With PBE, we obtain for intermetallic Ta3Co8Al in C2/m a cell volume per atom of 12.3 Å³ per atom.